Calculated properties

conversion of the ring species cyclo[C(CH2)CCCCHCH]* to cyclo[C(CH)CCCCHCH]* with release of H* onto Ru(10-15) | rev-vdW-DF2 | d_TS(C-H), breaking bond 1.57 Å | absolute value of the transition-state imaginary frequency, frozen slab 803 cm^-1 | total net Bader charge of the adsorbed species in the TS geometry -1.33 e | ZPVE correction to the forward barrier height -0.17 eV